the gas-phase reaction Al(CH3CH(CH2)CH3)2F → Al(CH3CH(CH2)CH3)2 + F was studied in optB88-vdW//PBE0-D3(BJ) (remark: not checked against measurements), where its molar enthalpy of reaction at 298 K equals 670.7 kJ mol⁻¹.
Within ωB97M-V/SMD//B3LYP-D4 with 12 explicit outer waters, [Ni(NH3)3(H2O)3]2+ = [Ni(NH3)3(OH)(H2O)2]+ + H+ (aqueous) (remark: this method missed its lab check; the method's mean absolute error on like measurements is 1.6 log units) is found to have a pKa value at 25 °C of 9.0 and a standard Gibbs energy of reaction (ΔrG°) at 25 °C of 51.3 kJ mol⁻¹.
Within PBEsol on r2SCAN+rVV10 geometries, ferroelectric t-PbTiO3(001) (P4mm) between (001)-oriented platinum plates with no voltage across them (17 cation planes thick, ending in TiO2, fcc Pt strained to fit the film, abrupt single-domain model, with Sn in place of all the outermost cations at its top interface, polarized away from the top interface) (remark: the same calculation in HSE06 missed its lab check) is found to have a φBn at the interface where P points from the electrode into the film of 0.65 eV, an electron barrier height for polarization directed toward the interface of 0.35 eV, a hole Schottky barrier height with polarization pointing away from the interface of 1.05 eV and a Φp (P pointing toward the interface) of 1.35 eV.
Within HSE06, N on the O site in cassiterite (SnO2) (charge +2, spin 1/2, about C1 symmetry, nucleus: Sn with 6 O at 2.04 to 2.09 Å, 4.31 Å from the atom with the most spin) (remark: this charge is never the stable one; the isotropic part lacks core polarization) is found to have a principal ¹¹⁹Sn hyperfine coupling constant of smallest magnitude of 20.1 MHz, an A(¹¹⁹Sn) principal value (middle in magnitude) of 20.5 MHz and an A(¹¹⁹Sn) principal value (largest in magnitude) of 21.8 MHz.
the aqueous conversion of C3H4O4 (singlet, protonated at carboxyl O ×2) to C3H4O4 (singlet, closed by a hydrogen bond from an acidic OH to another of its oxygens, protonated at carboxyl O ×2) (ligand, in any protonation state: malonate) was studied in PBE0-D3(BJ)/SMD//B3LYP-D4 with no outer waters (remark: not checked against measurements), where its ΔG⦵ at 25 °C equals -7.9 kJ mol⁻¹.
thermal ALD of CuAl2 on Al-terminated θ-CuAl2(001) from [Cu(iPr-amd)]2, then AlCl3, then H2 (doses: 10 Pa for 2 s then 100 Pa for 10 s then 100 Pa for 10 s, with 5 s purges, iPr-amd: N,N'-diisopropylacetamidinate) was studied in a mean-field microkinetic model on RPBE//rev-vdW-DF2 (worse than guessing on published processes) (remark: this model missed its lab check; the precursor already loosens a ligand as it lands; the model has no sink for the precursor's carbon, so any that stays limits growth; saturation is unsure, as dense layers rebuild the surface; no growth of CuAl2, with solid C favoured; that may be false, as this functional puts deposition too far uphill; the cycles swing, perhaps falsely, and their mean is taken), where its net GPC (Al, 200 °C) equals -0.031 atoms/nm² and its net GPC (Cu, 200 °C) equals -0.012 atoms/nm².
the gas-phase reaction BCl3(NMe3) → BCl3 + NMe3 was studied in ωB97M(2)//PBE0-D3(BJ) (remark: this method missed its lab check), where its bond strength as the dissociation enthalpy at T = 298 K equals 135.9 kJ mol⁻¹.
monoclinic (P21/c) HfO2 with Ce on 12.5% of the cation sites, with the dopants filling adjacent cation planes in turn, normal to the polar phase's c axis (stress-free, Hf28Ce4O64 cell) was studied in PBEsol (remark: not checked against measurements), where its ΔE vs. Pca2_1 equals -30.8 meV per formula unit.
an isolated neutral Ru–W atom pair (lowest potential curve found, separated-atom asymptote set to zero) was studied in scalar-relativistic PBE0 (remark: not checked against measurements; lacks spin-orbit coupling, which matters here), where its interatomic potential at 1.8 Å equals -1.954 eV and its interatomic potential at 2 Å equals -3.252 eV.
OH adsorbed on 4H-SiC(0001), with one OH on each top Si atom (adsorbed without dissociation, 1.02/nm²) was studied in RPBE-D3//r2SCAN+rVV10 (remark: not checked against measurements; a self-trapped state could be lower; the gap nearly closes, so it's sensitive to the cell and method; an idealized termination; at best metastable, as a reacted form is lower in r2SCAN+rVV10), where its E_ads (negative for stable adsorption) equals -0.50 eV.
Within ωB97M-V//ωB97X-D3(BJ), gaseous GeCl3(NEt2) (name: trichloro(diethylamino)germane) (remark: the ion is at best metastable) is found to have a change in cation energy upon geometry optimization from the neutral structure of -0.63 eV.
Within HSE06, interstitial Nb in diamond cubic Si (Fd-3m) (net spin 3 μB at charge +2 and 2 μB at charge +1) is found to have a transition level ε(2+/1+) measured from the VBM of 0.22 eV and a transition level ε(2+/1+) measured down from the CBM of 0.92 eV. When Si (Fd-3m) is measured, the defect level above the valence band is 0.18 eV (single crystal, for Nb, double donor, interstitial, DLTS).